We ran r²SCAN on BiSbSeTe2 (space group #6) (remark: doubtful) and found that its hole effective mass (harmonic mean over directions) is 0.180 m_0.
When ScHO2 (space group #36) is calculated with vdW-DF-cx (remark: doubtful), the hole effective mass (harmonic mean over directions) is 1.152 m_0.
When YScInGaN4 (space group P2/m) is calculated with WC (remark: doubtful), the hole effective mass (harmonic mean over directions) is 0.662 m_0.
When Sn3Si5 (space group #6) is calculated with r²SCAN, the hole effective mass (harmonic mean over directions) is 0.141 m_0.